Calculated properties

## gallium nitride (GaN), Zn-H pair (Zn_Ga–H_i), charge 0, C3v symmetry, atom: the defect's H, with 1 N and 1 Zn as neighbours
r2SCAN results
bond angle N-H-Zn: 180 degrees